compound & symmetry & theory & incompressibility [GPa] \\
\hline
orthorhombic Ag$_{2}$SnTeS$_{2}$ & No. 44 & r²SCAN & 48 \\
monoclinic K$_{2}$ZrTe$_{3}$ (potassium zirconium telluride) & No. 14 & r2SCAN+rVV10 & 18 \\
Ni2(TeO3)Cl2 & P21/m & r2SCAN+U+rVV10 & 57 \\
tetragonal intermetallic V$_{5}$Ru$_{2}$Os & No. 139 & r2SCAN+rVV10 & 275 \\
monoclinic ordered Mg$_{0.125}$Zn$_{0.875}$O & No. 8 & r²SCAN & 147 \\
LuCuAsO & P4/nmm & r²SCAN & 92 \\
monoclinic ScGaO$_{3}$ (scandium gallium oxide) & No. 12 & r²SCAN & 161 \\
monoclinic CaSc$_{4}$O$_{6}$ (calcium scandium oxide) & No. 12 & r²SCAN & 149 \\
β-Li3PO4 & Pmn21 & r2SCAN+rVV10 & 80 \\
orthorhombic intermetallic Ti$_{3}$Ta & No. 44 & r²SCAN & 127 \\
Mo2O3 & R-3c & r2SCAN+U & 196 \\
rhombohedral intermetallic Sc$_{3}$PdCu$_{8}$ & No. 166 & r²SCAN & 130 \\
tetragonal SnP (tin phosphide) & No. 107 & r²SCAN & 66 \\
hexagonal ordered Hf$_{0.75}$Zr$_{0.25}$ & No. 194 & r²SCAN & 107 \\
cubic Cu$_{3}$TiTe$_{4}$ (copper titanium telluride) & No. 215 & r²SCAN & 30 \\
Sc8As4S3 & C2/m & r²SCAN & 88 \\